Simulation summary

According to LDA, MnTiSb2 (P-3m1) has a calculated band gap of 0.00 eV.
According to SevenNet-l3i5 (machine-learned potential), a (11-20) slab of ordered In0.5Al0.5P0.5Sb0.5 (R3m, No. 160) (10.8 Å thick film) has a surface energy of 0.54 J/m2.
According to PBE, ordered Zr0.5Ti0.5B2 (Immm, No. 71) has a volume of 9.5 Å³/atom.
According to r²SCAN+D3(BJ), a neutral Sc vacancy (5-fold site) in scandium yttrium oxide (Sc4Y2O9) (R3, No. 146) (supercell size: 60 atoms) has a calculated widest gap near the Fermi level of 2.930 eV and a calculated gap between filled and empty levels of 0.750 eV.
According to PBE, the (11-20) surface of ZnCd2Se2Te (P3m1) (4.4 Å film) has an ionization potential of 5.64 eV.
According to PW91, a (10-10) slab of wurtzite cadmium telluride (12.1 Å thick film) has an electron affinity of 3.98 eV. When CdTe (zinc blende, F-43m) is measured, the electron affinity is 4.28 eV (300 K).
According to PBEsol, the (0001) surface of 4H-Ag (P63/mmc) (16.3 Å film) (remark: doubtful: the k-mesh, or the interpolation on it, may be too coarse) has a work function of 4.66 eV. Experimentally, Ag (Fm-3m) has a work function of 4.26 eV (flagged relatively uncertain, photoemission).
According to PET-MAD-S 1.6 (machine-learned potential), a Bi-on-Te substitution (site 5 of 5) in GaIn3GeTe5 (C2, No. 5) (1/15 substitution) has a substitution energy of 0.74 eV.